Simulation summary

Task: estimate the r2SCAN result for Pd7Au3Zn2 (space group Fmmm).
Answer: shortest Pd–Zn bond length 2.74 Å, shortest Pd–Au bond length 2.75 Å and d_NN(Pd–Pd) 2.78 Å

Q: What does r2SCAN give for Cu2Al (space group Cmcm)?
A: The d_NN(Cu–Cu) is 2.53 Å and the shortest Cu–Al bond length is 2.54 Å.

Task: estimate the r2SCAN result for FeNi5Pt2 (space group I4/mmm).
Answer: shortest Fe–Ni bond length 2.47 Å, d_NN(Ni–Ni) 2.47 Å and shortest Ni–Pt bond length 2.60 Å

Task: estimate the r2SCAN+U result for LaCuFeO4(O2) (space group P1).
Answer: d_NN(O–O) 1.31 Å, shortest Cu–O bond length 1.82 Å, shortest Fe–O bond length 1.87 Å and shortest La–O bond length 2.27 Å

Task: estimate the r2SCAN result for Ca4In3 (space group R-3m).
Answer: shortest Ca–In bond length 3.28 Å

Task: estimate the r2SCAN result for CaAs2P (space group P-1).
Answer: d_NN(P–P) 2.24 Å, shortest As–P bond length 2.31 Å and shortest Ca–As bond length 2.99 Å

Q: What does r2SCAN give for La3Ru2Ga3 (space group C2/m)?
A: The shortest Ru–Ga bond length is 2.52 Å, the shortest La–Ru bond length is 2.64 Å, the shortest La–Ga bond length is 3.23 Å and the d_NN(Ga–Ga) is 3.38 Å.

Q: What does r2SCAN give for CaPb2IrO6 (space group P21/c)?
A: The shortest Ir–O bond length is 1.91 Å, the shortest Ca–O bond length is 2.30 Å and the shortest Pb–O bond length is 2.47 Å.

Task: estimate the r2SCAN result for SrIr2GeSi (space group I4mm).
Answer: shortest Ir–Si bond length 2.37 Å, shortest Ir–Ge bond length 2.48 Å and shortest Sr–Ge bond length 3.24 Å

Task: estimate the r2SCAN+rVV10 result for ordered Cd0.75Zn0.25Te (space group P-43m).
Answer: shortest Zn–Te bond length 2.66 Å and shortest Cd–Te bond length 2.82 Å

Q: What does r2SCAN give for KSrCuF6 (space group P312)?
A: The shortest Cu–F bond length is 1.91 Å, the shortest Sr–F bond length is 2.46 Å and the shortest K–F bond length is 2.51 Å.

Task: estimate the r2SCAN result for Cu6NbVSe8 (space group P-42m).
Answer: shortest V–Se bond length 2.35 Å, shortest Cu–Se bond length 2.40 Å and shortest Nb–Se bond length 2.45 Å